DFT results

Formula  Symmetry  Theory  Field gradient Vzz (Bi) [×10²¹ V/m²]  Field gradient's asymmetry (Bi)  Quadrupole coupling size (Bi) [MHz]  Highest NQR line (Bi) [MHz]  Field gradient Vzz (O) [×10²¹ V/m²]  Field gradient's asymmetry (O)
ErBi2O4Cl  P4/mmm  DFT-r2SCAN  -26.7  0.00  272  45.4  6.26  0.97